Compound  Symmetry  Case  Functional  Remark  Result
HfZr4C2N3  R-3m  -  PBE  -  formation enthalpy -1.47 eV/atom
ordered TiSnS3.5Se0.5  P3m1  +2.4% [1-100] uniaxial strain, lateral dimensions fixed  PBE+D3(BJ)  -  strain energy per atom 4.058 meV/atom; axial stress under uniaxial loading (tensile positive) 2.759 GPa
vacancy-ordered double perovskite Rb2WCl6  Fm-3m  -3% biaxial strain in the (111) plane, other dimensions held  PBEsol  -  N(E) within ~0.2 eV of EF 1.038 states/eV per atom; strain energy per atom 8.459 meV/atom; average in-plane stress (tensile positive) -1.558 GPa
ordered Sn0.25Si0.75  Pmma  -  PBE  -  N(E) within ~0.2 eV of EF 0.150 states/eV per atom
Al2B2N3Sb  P3m1  -  PET-OMat-S (machine-learned potential)  -  mean atomic volume 11.4 Å³/atom
GeSSe  -  sheet, on the lattice of TiSSe  LDA  -  N(E) within ~0.2 eV of EF 0.315 states/eV per atom
GaAlN2  P3m1  -1% biaxial strain in the (0001) plane  PBE  -  static k value 9.5
WC-type TaC  P-6m2  -  LDA  without LO-TO splitting  ω_max(Γ) 535 cm-1
Ag3In  P-3m1  (0001) biaxial strain, ε∥ = +2.4%, ε⊥ = 0  LAK  doubtful  mean Fermi velocity ⟨vF⟩ 11.64 10⁵ m/s
B4N3P  Cm  -0.75% biaxial strain in the (001) plane  PBEsol  -  longest P bond length in the first coordination shell 1.852 angstrom; relative change in the (001) interplanar spacing 0.380 %
half-Heusler ZrCoBi  -  (110) in-plane biaxial strain of +1.5%  GLLB-SC  doubtful  average electron effective mass 1.36 m0
TiCrC  R3m  -  PBEsol  -  mean atomic volume 11.1 Å³/atom
ordered In0.875Ga0.125As0.125Sb0.875  Cm  -  PBEsol  -  formation enthalpy -0.08 eV/atom
ordered InSe0.5S0.5  R3m  -  r2SCAN+rVV10  -  hole eff. mass (directional harmonic avg.) 0.292 m0
ordered Hf0.25Zr0.25Ti0.5O2  I-4  (001) in-plane biaxial strain of +2.4%  mBJ  -  calculated E_gap 3.92 eV
Cu4SnN4  P-43m  -  PBE+D3(BJ)  -  N(E) within ~0.2 eV of EF 0.707 states/eV per atom
W4Hf3Si5  Cm  (001) in-plane biaxial strain of +1.5%  r2SCAN+rVV10  -  calculated E_gap 0.00 eV
Hg2SeTe  P3m1  +2.4% uniaxial strain along [11-20]  PBE+D3(BJ)  -  mean atomic volume 32.4 Å³/atom
ZrTa2N3  C2/m  -  WC  -  N(E) within ~0.4 eV of EF 0.388 states/eV per atom
ZnMnSeTe  R-3m  ferromagnetic configuration  LDA  -  magnetization M 0.85 μB/atom
Gd3Ag2Cd6  Im-3m  -  PBE+U  -  formation enthalpy -0.19 eV/atom
PdPt2Ni9  Cmmm  -  EAM (force field)  -  B0 199 GPa
Heusler MgNi2In  Fm-3m  -  PBEsol  without LO-TO splitting  ω_max(Γ) 279 cm-1
LiNbSe3  C2/c  -  PBEsol  -  mean atomic volume 21.0 Å³/atom